reduced-density amorphous InGaZnO4 (ρ = 5.53 g cm⁻³), Ga atom (bonded to 4 O; 3.21 Å from the defect) at an O vacancy (charge +2; the missing O was bonded to 1 In, 1 Ga and 2 Zn; nearest metals Ga at 2.4 Å, In at 2.5 Å, Zn at 2.5 Å, Zn at 2.8 Å and Ga at 3.2 Å) | LAK on r2SCAN geometries (remark: such values missed their lab check; a learned potential made the glass) | ⁷¹Ga quadrupole coupling C_Q (eQV_zz/h): 14.9 MHz